First-principles data

Calculations on Hf2Ag7Au (Amm2) with PET-MAD-S 1.6 (machine-learned potential) yield a ΔEf of 0.00 eV atom⁻¹.
With HSE, we obtain for YbCu2Si2 (I4/mmm) (remark: doubtful: it includes the strain energy of another functional's geometry) a ΔEf of -0.40 eV atom⁻¹.
Calculations on CaY2Ag6 (P6/mmm) with GGA-PBEsol yield a ΔEf of -0.26 eV atom⁻¹.
With rev-vdW-DF2, we obtain for Pd2Se3S (P-3m1) (remark: doubtful: it includes the strain energy of another functional's geometry) a ΔEf of -0.28 eV atom⁻¹.
With GGA-PBEsol, we obtain for TaNbW4 (P-3m1) a ΔEf of -0.08 eV atom⁻¹.
Calculations on La4YSe5 (I4/m) with SevenNet-l3i5 (machine-learned potential) yield a ΔEf of -1.95 eV atom⁻¹.
Calculations on CaZn3Ge2 (C2/m) with r2SCAN-L (remark: doubtful: it includes the strain energy of another functional's geometry) yield a ΔEf of -0.23 eV atom⁻¹.
With r²SCAN, we obtain for Ba2PI (R-3m) a ΔEf of -1.77 eV atom⁻¹.
Calculations on SrPb2F6 (Immm) with LDA (remark: doubtful: it includes the strain energy of another functional's geometry) yield a ΔEf of -3.12 eV atom⁻¹.
With PET-OMAD-S (machine-learned potential), we obtain for TaMo3 (P4/nmm) a ΔEf of -0.11 eV atom⁻¹.
Calculations on Ba2NiZn (R3m) with GGA-PBEsol yield a ΔEf of -0.12 eV atom⁻¹.
Calculations on Ta4Se9S3 (Pm) with rev-vdW-DF2 yield a ΔEf of -0.75 eV atom⁻¹.
Calculations on ZrNi2Si2 (I4/mmm) with SevenNet-l3i5 (machine-learned potential) yield a ΔEf of -0.83 eV atom⁻¹.
With vdW-DF, we obtain for Na2ScSbSe2S2 (P2/m) a ΔEf of -1.35 eV atom⁻¹.
With optB88-vdW, we obtain for Rb2Ga2As2O (C2/m) a ΔEf of -1.00 eV atom⁻¹.
Calculations on Y3PdZn2 (P4/mmm) with optB88-vdW (remark: doubtful: it includes the strain energy of another functional's geometry) yield a ΔEf of -0.61 eV atom⁻¹.
Calculations on SnPb3Se4 (C2/m) with r2SCAN+rVV10 yield a ΔEf of -0.44 eV atom⁻¹.
Calculations on Y2BiTe (R-3m) with r2SCAN+D3(BJ)-ATM+SOC (remark: doubtful: it includes the strain energy of another functional's geometry) yield a ΔEf of -1.36 eV atom⁻¹.
With r²SCAN, we obtain for Ga5SbAs2Se3 (Pmm2) a ΔEf of -0.50 eV atom⁻¹.
With LDA, we obtain for Cu2AgSn3Sb3 (R3) a ΔEf of 0.11 eV atom⁻¹.
Calculations on Mg4ZnSSe4 (P1) with SevenNet-l3i5 (machine-learned potential) yield a ΔEf of -1.16 eV atom⁻¹.
Calculations on V5Mo4Rh (P4/mmm) with HSE (remark: doubtful: it includes the strain energy of another functional's geometry) yield a ΔEf of -0.22 eV atom⁻¹.
Calculations on Cs2VF2Br4 (I4/mmm) with GGA-PBEsol yield a ΔEf of -1.96 eV atom⁻¹.
With mBEEF, we obtain for RuWO5 (Pmma) (remark: doubtful: it includes the strain energy of another functional's geometry) a ΔEf of -1.70 eV atom⁻¹.